| Formula | Space group | System | Functional | Remark | Result |
|---|---|---|---|---|---|
| zinc-blende GaAs | F-43m | interstitial F, charge -1 | HSE06 (partly with r2SCAN force constants) + T-matrix | not checked against measurements; the defect's scattering is probably a little low; a weak resonance can come from the cell's size | resonance frequency for phonon scattering 1.1 THz |
| the reaction Ni(tmeda)Cl2* + AlI3* → Ni(tmeda)Cl* + AlClI3* on Al/Ni-terminated NiAl(110) | - | tmeda: tetramethylethylenediamine | harmonic transition-state theory on optB88-vdW//rev-vdW-DF2 | the same calculation in rev-vdW-DF2 missed its lab check on barriers; an adsorbate has partly split; the saddle is mainly another motion than the bond's breaking; further bonds break past the saddle | log10 of the reverse rate constant in s⁻¹ at 300 °C, per site at unit coverages 2.5 |
| clean W(110) | - | tetrakis(dimethylamido)molybdenum adsorbed, 1.13 nm² supercell | transition-state theory on rev-vdW-DF2//r2SCAN+rVV10 | this method missed its lab check on desorption; a lower, reacted state exists; the adsorbed molecule has a nearly broken bond | Arrhenius E_des for intact molecular desorption at 250 °C 4.23 eV; log10 of the rate constant for non-dissociative desorption in s⁻¹ at 150 °C -27.4; log10 of the rate constant for non-dissociative desorption in s⁻¹ at 250 °C -17.8; log10 of the rate constant for non-dissociative desorption in s⁻¹ at 350 °C -11.2; log10 of the rate constant for non-dissociative desorption in s⁻¹ at 450 °C -6.5 |
| 5-layer stack of GaSe in AbbA BccB CaaC AbbA BccB stacking | - | stacking listed bottom to top, anions in uppercase | rev-vdW-DF2 with spin-orbit coupling | not checked against measurements | valence band maximum with respect to the top-side vacuum level, at 0.07 of the Γ→K distance -5.396 eV; VBM weight on layer 1 from the bottom 8 %; VBM weight on layer 2 from the bottom 21 %; VBM weight on layer 3 from the bottom 31 %; VBM weight on layer 4 from the bottom 27 %; VBM weight on layer 5 from the bottom 12 % |
| an O vacancy near the interface of amorphous SiO2 on amorphous InGaZnO4 | - | 1.3 Å into the amorphous InGaZnO4 from interface 1, total charge +1, reaction: H in the O vacancy → the vacancy + H on a nearby anion | r2SCAN + transition-state theory with a kT/h prefactor | one path at one site in one model; not checked against measurements | log10 kf (kf in s⁻¹, ZPE-corrected) at 125 °C -3.9; log10 kf (kf in s⁻¹, ZPE-corrected) at 400 °C 3.2 |
| ruthenium aluminide | Pm-3m | large monolayer island on the Al-ended (100) surface, unreconstructed surface, 2D Wulff shape from step edges parallel to [010] and [011], T = 0 K | r2SCAN+rVV10 on rescaled PBEsol geometries | this method missed its lab check | island shape anisotropy (largest width over smallest width) 1.09; total length of steps along [010], normalized to the island perimeter 48 %; total length of steps along [011], normalized to the island perimeter 52 % |
| beta-Ni3Sb | Fm-3m | r2SCAN-optimized geometry | HSE06 | the lattice has imaginary phonons at 295 K in one or more functionals | ρ₀λ figure of merit in the constant-mean-free-path approximation 6.74 ×10⁻¹⁶ Ω m² |
| carbon | Fd-3m | Al_{C}, charge +1, spin 1, about C3v symmetry, nucleus: C with 4 C at 1.50 to 1.56 Å, 1.5 Å from the atom with the most spin, mean of 6 alike | r2SCAN on HSE06 geometries | probably depends on the cell's size; in a test radical the isotropic part was over 25% off the all-electron value | A_iso(¹³C) -2.12 MHz; ¹³C anisotropic hyperfine parameter b (A∥ = a + 2b) 1.57 MHz |
| CO adsorbate on a hydroxylated In2O3(111) surface (bixbyite structure) with a bridging OH coverage of 3.4 per nm² | - | not dissociated, surface concentration 0.56E14 cm-2 | RPBE-D3//r2SCAN+rVV10 | not checked against measurements; at best metastable, as a reacted form is lower in r2SCAN+rVV10; a bond of the surface opens | adsorption energy (negative if bound) 0.15 eV |
| gas-phase reaction SiF(OH)3 → Si(OH)3 + F | - | - | a collision-limit estimate on r2SCAN-D4//PBE0-D3(BJ) | not checked against measurements | upper-bound log10 k(p→∞) at 200 °C, with k in s⁻¹ -56.0; upper-bound log10 k(p→∞) at 300 °C, with k in s⁻¹ -43.3; upper-bound log10 k(p→∞) at 400 °C, with k in s⁻¹ -34.3 |
| gas-phase reaction Ru(dmpd)2 + Si(NH2)4 → Ru(NHSi(NH2)3)(dmpd) + Hdmpd | - | second reactant: a molecular model of an amino group; surface modeled: silicon nitride; Hdmpd: 2,4-dimethyl-1,3-pentadiene, dmpd: 2,4-dimethylpentadienyl | r2SCAN-D4//ωB97X-D3(BJ) | not checked against measurements; the saddle lies below the separated products | ΔH‡ (298 K, singlet path, vs. separated reactants) 51.1 kJ/mol |
| gaseous ZnCl(StBu) | - | - | PBE0-D3(BJ) | - | interatomic distance between the central zinc atom and the chlorine atom of the ligand 2.084 Å; interatomic distance between the central zinc atom and the sulfur atom of the ligand 2.132 Å; intrinsic atomic orbital (IAO) charge of the central Zn atom 1.24 e; q(Zn) of the central atom from Bader analysis 0.96 e |
| magnesium aluminate spinel | - | Na_{Mg} | HSE06 | a lower state may be missing; a further charge may be stable; not checked against measurements | q_min (lowest stable charge state) -1 e |
| stack of HfO2/nitrided SiO2 on Si(001) | - | interface 1, the upper (001) face of Si against SiO2 | r2SCAN | one small model of the interface; the same calculation in HSE06 missed its lab check | ΔEv (Si VBM − a-SiO2 VBM) 3.19 eV; conduction band offset (CBO) of amorphous SiO2 relative to Si, positive if the amorphous SiO2 CBM is higher 2.42 eV |
| gas-phase reaction cyclo[C(CH2CH3)CH2CH2CH2CH2CH] → cyclo[C(CH2CH3)CH2CH2CH2CHCH] + H | - | - | r2SCAN+rVV10//PBE0-D3(BJ) | not checked against measurements | ΔrH(298 K) 320.0 kJ/mol |
| amorphous InGaZnO4 quenched at 3 K/ps | - | O atom (bonded to 1 In, 1 Ga and 2 Zn; 3.50 Å from the defect) at an O vacancy holding one H (charge -1; as H on metal; the missing O was bonded to 1 In, 1 Ga and 1 Zn; nearest metals In at 1.7 Å, Ga at 1.8 Å, Zn at 2.1 Å, Zn at 2.8 Å and Ga at 3.1 Å) | r2SCAN | not checked against measurements; a learned potential made the glass; metals trap two of the electrons, and in HSE06 such forms are almost never as stable as charge +1; without the cell's charged background, about 0.2 eV higher per unit of positive charge; with the core hole its sign may differ | initial-state ΔBE(O 1s) vs. the O mean in the defect-free film 0.22 eV; initial-state contribution to the O 1s binding energy shift, referenced to the same atom with no defect present -0.11 eV |